DFT results

compound  symmetry  case  theory  remark  result
CsGeI2Br  Pmmm  -0.8% biaxial strain in the (001) plane  PBEsol  -  E_strain 0.777 meV atom⁻¹; average in-plane stress (tensile positive) -0.377 GPa
InGa₃O₆  Cm  -  PBEsol  doubtful  mean atomic volume 11 A^3/atom
SnSi2Ge3  Cm  Cm order with 44% unlike pairs  r2SCAN  doubtful: it includes the strain energy of another functional's geometry  formation energy from the elements 0.1 eV atom⁻¹
Bi₅PSe₃Te₃  P3m1  -  GFN1-xTB (tight binding)  -  mean atomic volume 27 A^3/atom
Sn₂Ge₂SeTe₃  -  2D form, biaxially strained in plane by +0.8%  LDA  -  hole effective mass (harmonic mean over directions) 0.126 m_0; E_strain 1.079 meV atom⁻¹; avg. in-plane σ2D (tension > 0) 0.904 N/m
MoNbS₃Se  -  2D form, biaxially strained in plane by -0.5%  AM05  -  near-Fermi-level density of states (DOS, window half-width ≈ 0.2 eV) 0.592 states/eV per atom
CHfSiO₆  P1  under biaxial strain of +2% in the (100) plane  PET-OMat-S+D3(BJ) (machine-learned potential)  -  mean atomic volume 12 A^3/atom
Sn₂NiCuAg₄  Pm  -  PET-OMat-S (machine-learned potential)  -  lowest optical-branch frequency at the BZ center (negative for an imaginary mode) 34.36 cm^-1